the reaction Ru(MeCp)2* → Ru(MeCp)* + (MeCp)* on Ru(0001) precovered with 7.5 O per nm², 1.59 nm² cell; r2SCAN+rVV10//rev-vdW-DF2 (remark: the same calculation in rev-vdW-DF2 missed its lab check on clean surfaces' barriers; the clean surface was searched harder than the layer; DFT didn't follow the whole path; the clean surface's value is doubtful); transition-state energy relative to that on the clean surface, both referenced to the gas phase 0.67 eV
reaction Mo(CH3NCH2)(N(CH3)2)* → Mo(N(CH3)2)* + CH3NCH2* on Si-terminated Mo3Si(110) precovered with 14.8 Si per nm², 1.35 nm² cell; r2SCAN+rVV10//rev-vdW-DF2 (remark: the same calculation in rev-vdW-DF2 missed its lab check on clean surfaces' barriers; the layer has a lower arrangement that the search missed; the saddle has no imaginary mode on a rigid slab); transition-state energy relative to that on the clean surface, both referenced to the gas phase -0.37 eV